Simulation summary

| Formula | Symmetry | Method | Bulk modulus under hydrostatic pressure [GPa] |
|---|---|---|---|
| Al13 As4 Li3 Mg13 S20 Se8 | P4̄2m | r2SCAN, under hydrostatic pressure | 51 |